{"compound": "underdense amorphous InGaZnO₄ of density 4.75 g/cm³", "system": "O atom (of a hydroxyl; neighbours In at 2.13 Å (which has 5 O), In at 2.14 Å (6 O); H at 0.965 Å; 0.96 Å from the defect) at interstitial H (charge +1; as a hydroxyl; nearest metals In at 2.6 Å, In at 2.7 Å, Zn at 3.0 Å, Zn at 3.6 Å and Zn at 3.8 Å)", "method": "HSE06 on r2SCAN geometries", "remark": "such values missed their lab check; a learned potential made the glass", "¹⁷O QCC (C_Q) [MHz]": -6.86, "asymmetry parameter of the nuclear quadrupole interaction": 0.87}
{"compound": "a-InGaZnO (In:Ga:Zn = 2:1:1)", "system": "O atom (bonded to 1 In and 2 Ga; 3.42 Å from the defect) at interstitial H (charge -1; as H on metal; nearest metals Zn at 1.6 Å, Zn at 1.7 Å, In at 2.6 Å, Ga at 2.9 Å and Zn at 3.2 Å)", "method": "LAK on r2SCAN geometries", "remark": "such values missed their lab check; a learned potential made the glass; usually not the lowest form at this charge; includes a lasting rearrangement of the glass", "¹⁷O QCC (C_Q) [MHz]": 4.77}